Computed values

## AlN (space group P6_3mc) doped with 6.7×10²⁰ cm⁻³ of S replacing 1.39% of the N atoms, periodic array of neutral dopants, undoped r2SCAN lattice, site symmetry m, no SOC
TASK on r²SCAN geometries results
remark: not checked against measurements
mag. moment/dopant: 1 Bohr magnetons
magnetic moment of the sulfur atom: 0.00 Bohr magnetons
local magnetic moment on the neighbors of S: 0.13 Bohr magnetons

## GaP (gallium monophosphide), Ag_Ga defect, most favourable atomic arrangement for each defect charge
HSE06 results
remark: not checked against measurements
CTL (-1/-2) referenced to the valence band edge, cell volume changed hydrostatically by -1.5%: 0.827 eV
CTL (-1/-2) referenced to the valence band edge, cell volume changed hydrostatically by +1.5%: 0.811 eV
charge transition level ε(-1/-2) relative to the VBM at -2% biaxial strain in the (001) plane, most favorable defect orientation: 0.823 eV
charge transition level ε(-1/-2) relative to the VBM at +2% biaxial strain in the (001) plane, most favorable defect orientation: 0.787 eV
(-1/-2) charge transition level above the VBM at -1% strain under uniaxial stress along [110], most favorable defect orientation: 0.815 eV
(-1/-2) charge transition level above the VBM at +1% strain under uniaxial stress along [110], most favorable defect orientation: 0.809 eV

## V2N (divanadium nitride) (#162), vacancy-mediated migration of tin, on the V sublattice, in a pair with one V vacancy
RPBE on r²SCAN geometries results
remark: the same calculation in r2SCAN missed its lab check
extrinsic diffusion activation energy (fixed vacancy concentration): 2.11 eV

## amorphous phase of In-Ga-Zn-O with 3:1:1 cation stoichiometry, Ga atom (neighbours O at 1.81, 1.82, 1.89 and 1.95 Å; nearest metal In at 3.00 Å), defect-free, melt-quenched sample 6
r²SCAN ΔSCF results
remark: not checked against measurements; a learned potential made the glass
Ga 2p BE shift vs. mean Ga BE of the defect-free film: 0.35 eV